Simulation summary

G0W0 from r²SCAN, with spin-orbit coupling where it matters, averaged at 300 K, over all directions run on SrNb6O16 [Cm, no. 8] finished: mean G₀W₀ electron effective mass = 0.999 m_0
r2SCAN meta-GGA run on NiCr2S4 [C2/m, no. 12] finished: theoretical band gap = 0.48 eV
Boltzmann equation in r²SCAN run on CdGa4As4S [Cm, no. 8], temperature: 300 finished: directionally averaged lattice contribution to the thermal conductivity at room temperature (DFT, r2SCAN) = 11.7 W/mK, smallest principal value of the lattice thermal conductivity tensor at room temperature from the Boltzmann transport equation with r²SCAN = 10.02 W/mK, anisotropy factor κ_lat(max)/κ_lat(min) at room temperature from the BTE with the r2SCAN meta-GGA = 1.46, ⟨Γ/ω⟩ (phonon BTE, r2SCAN, 300 K) = 0.86 %, relative coherence contribution to the lattice thermal conductivity at room temperature (BTE, r2SCAN) = 0.88 %
HSE06 hybrid DFT run on SrAg2GeSe4 [I222, no. 23] finished: theoretical direct band gap = 0.76 eV
r2SCAN meta-GGA run on Ni8Si [I4/mmm, no. 139] finished: theoretical band gap = 0.00 eV
r2SCAN meta-GGA run on Ta4Ru [R-3m, no. 166] finished: magnetization M = 0.00 μ_B/atom
r2SCAN meta-GGA run on Ca3Zn4Ge4 [Immm, no. 71] finished: modulus of elasticity in shear = 44 GPa, Young's modulus E = 108 GPa
r²SCAN+D4 run on Ge2SiP3(20-1) [C2/m, no. 12] finished: IP = 5.51 eV